With HSE06 with r2SCAN's spin-orbit shift, we obtain for a bilayer with titanium nitride bromide on top of tungsten sulfoselenide a calculated bandgap of WSeS of 1.90 eV and a calculated bandgap of TiNBr of 1.60 eV.
With HSE06+SOC, we obtain for In0.25Ga0.75Sb/AlAs0.5Sb0.5 on GaSb(001) a conduction band discontinuity ΔE_c (positive if higher in AlAs0.5Sb0.5) of 0.226 eV, a valence band discontinuity ΔE_v (positive if higher in In0.25Ga0.75Sb) of 0.694 eV, a calculated bandgap of In0.25Ga0.75Sb of 0.400 eV and a calculated bandgap of AlAs0.5Sb0.5 of 1.32 eV.